First-principles data

Q: What does r²SCAN+rVV10 give for Cs2LiSb (Cmcm)?
A: The energy of formation is -0.6 eV per atom.

Q: What does r²SCAN+U give for orthorhombic chromium vanadate (Cmcm)?
A: The energy of formation is -2.4 eV per atom.

Q: What does r2SCAN give for FeRh3 (P63/mmc)?
A: The energy of formation is -0.1 eV per atom.

Q: What does r2SCAN give for Ta$_{4}$Fe$_{3}$ (P6/mmm)?
A: The energy of formation is -0.1 eV per atom.

Q: What does r2SCAN give for Zr$_{4}$Ir (I4/m)?
A: The energy of formation is -0.4 eV per atom.

In the lab, AgP2 (P21/c) shows a formation enthalpy of -44.8 kJ/mol (298 K, relative to white phosphorus).
Q: What does r2SCAN give for silver diphosphide (P2$_{1}$/c)?
A: The energy of formation is -0.1 eV per atom.

Q: What does r2SCAN give for Ca3Rh4Ge13 (Pm-3n)?
A: The energy of formation is -0.4 eV per atom.

Task: estimate the HSE06 result for half-Heusler TiPdSn (F$\bar{4}$3m).
Answer: energy of formation -0.7 eV per atom